freestanding ZrO2 membrane with (101) faces and 6 cation layers, derived from the tetragonal P42/nmc polymorph, indexing cell 3.6 Å × 3.6 Å × 5.2 Å, H2O uptake of 2 per 45 Å² per side by r²SCAN+rVV10 (remark: not checked against measurements) -> mean bond length in cation layer 1 (counted from the surface, mean of both faces) 2.131 Å, mean bond length in cation layer 2 (counted from the surface, mean of both faces) 2.145 Å, mean bond length in cation layer 3 (counted from the surface, mean of both faces) 2.151 Å
a free-standing (0001) film of 6 cation layers cut from wurtzite (P63mc) AlN, 2×2 cell, with 1 × (NH2⁻ added on the positive face and H⁺ added on the negative face) per 33 Å² cell by r²SCAN+rVV10 (remark: not checked against measurements; without spin, though a triplet is lower in r2SCAN+rVV10; it may have no barrier to the lower form; only metastable) -> mean bond length in cation layer 1 (counted from the polarization's positive face) 1.887 Å, mean bond length in cation layer 2 (counted from the polarization's positive face) 1.871 Å, mean bond length in cation layer 3 (counted from the polarization's positive face) 1.869 Å, mean bond length in cation layer 4 (counted from the polarization's positive face) 1.872 Å, mean bond length in cation layer 5 (counted from the polarization's positive face) 1.868 Å, mean bond length in cation layer 6 (counted from the polarization's positive face) 1.851 Å
self-standing CeO2(111) film of 5 cationic layers derived from the bulk Fm-3m fluorite structure, O → 2 F substitution, 3 per 51 Å² on each side by r²SCAN+rVV10 (remark: not checked against measurements) -> mean bond length in cation layer 1 (counted from the surface, mean of both faces) 2.337 Å, mean bond length in cation layer 2 (counted from the surface, mean of both faces) 2.344 Å, mean bond length in cation layer 3 (counted from the surface, mean of both faces) 2.350 Å
a free-standing (010) film of 12 cation layers cut from β (C2/m) Ga2O3, indexed on a 12.2 × 3.0 × 5.8 Å cell, bare by r²SCAN+rVV10 (remark: not checked against measurements) -> mean bond length in cation layer 1 (counted from the surface, mean of both faces) 1.922 Å, mean bond length in cation layer 2 (counted from the surface, mean of both faces) 1.897 Å, mean bond length in cation layer 3 (counted from the surface, mean of both faces) 1.930 Å, mean bond length in cation layer 4 (counted from the surface, mean of both faces) 1.930 Å, mean bond length in cation layer 5 (counted from the surface, mean of both faces) 1.930 Å, mean bond length in cation layer 6 (counted from the surface, mean of both faces) 1.930 Å
free-standing (11-20) La2O3 slab (hexagonal, P-3m1) comprising 8 cation layers, indexing cell 3.9 Å × 3.9 Å × 6.1 Å, HF uptake of 2 per 41 Å² per side by r²SCAN+rVV10 (remark: not checked against measurements) -> mean bond length in cation layer 1 (counted from the surface, mean of both faces) 2.447 Å, mean bond length in cation layer 2 (counted from the surface, mean of both faces) 2.467 Å, mean bond length in cation layer 3 (counted from the surface, mean of both faces) 2.439 Å, mean bond length in cation layer 4 (counted from the surface, mean of both faces) 2.447 Å